Simulation summary

Task: estimate the PW91 result for hexagonal LaPt2B (P6_222).
Answer: near-Fermi-level density of states (DOS, window half-width ≈ 0.4 eV) 0.330 states/eV per atom

Task: estimate the PBE+U result for MnCd3O4 (P4/mmm).
Answer: near-Fermi-level density of states (DOS, window half-width ≈ 0.4 eV) 0.033 states/eV per atom and maximum local spin moment 4.548 μB

Q: What does r2SCAN+D3(BJ) give for monoclinic As4SeO (Pc)?
A: The near-Fermi-level density of states (DOS, window half-width ≈ 0.4 eV) is 0.315 states/eV per atom.

Task: estimate the GFN1-xTB (tight binding) result for hexagonal NbW2MoS8 (P-6m2).
Answer: near-Fermi-level density of states (DOS, window half-width ≈ 0.4 eV) 0.241 states/eV per atom, shear modulus (VRH average) 27.14 GPa, E_VRH 70.51 GPa, C11 167.4 GPa, C12 40.54 GPa and C13 14.14 GPa

Q: What does DFT-LDA give for cubic CoRu3Si8 (Pm-3m)?
A: The near-Fermi-level density of states (DOS, window half-width ≈ 0.4 eV) is 0.517 states/eV per atom.

Task: estimate the GGA-PBE result for HfSi (P63/mmc) (started as wurtzite).
Answer: near-Fermi-level density of states (DOS, window half-width ≈ 0.4 eV) 0.228 states/eV per atom and energy per atom referenced to the Cmmm structure 304.1 meV per atom

Task: estimate the r2SCAN meta-GGA result for orthorhombic Sn3VS8 (Pmm2).
Answer: near-Fermi-level density of states (DOS, window half-width ≈ 0.4 eV) 0.276 states/eV per atom, spin polarisation of the electronic states near the Fermi level 13.73 % and maximum local spin moment 1.136 μB

Q: What does GGA-PBE give for cubic Fe9Co7 (Pm-3m) (uniaxial strain ∥ [110]: -2.4%)?
A: The near-Fermi-level density of states (DOS, window half-width ≈ 0.4 eV) is 0.640 states/eV per atom, the spin polarisation of the electronic states near the Fermi level is -45.06 %, the maximum local spin moment is 2.753 μB and the uniaxial stress (+ tensile, − compressive) is -6.434 GPa.